orthorhombic Mg3FeRu3Sb2TeO20 [Cmm2] was studied in r2SCAN meta-GGA, where its net magnetic moment per magnetic atom with unconstrained spin directions equals 0.83 μB.
triclinic Mg8Fe2O11 [P-1] was studied in r2SCAN meta-GGA, where its net magnetic moment per magnetic atom with unconstrained spin directions equals 0.00 μB.
Within r²SCAN+U, monoclinic CaMn(PO4)2 [C2/m] is found to have a net magnetic moment per magnetic atom with unconstrained spin directions of 0.00 μB.
trigonal MnFeRuO6 [P312] was studied in r²SCAN+U, where its net magnetic moment per magnetic atom with unconstrained spin directions equals 0.33 μB.
Within r2SCAN meta-GGA, Ca2Ru2O7 [Fd-3m] is found to have a net magnetic moment per magnetic atom with unconstrained spin directions of 0.00 μB.
Within r2SCAN meta-GGA, cubic Ba3SrTa2Mo2O12 [Pn-3m] is found to have a net magnetic moment per magnetic atom with unconstrained spin directions of 0.00 μB.
Within r²SCAN+rVV10, trigonal Mn3N4 [P-3m1] is found to have a net magnetic moment per magnetic atom with unconstrained spin directions of 1.09 μB.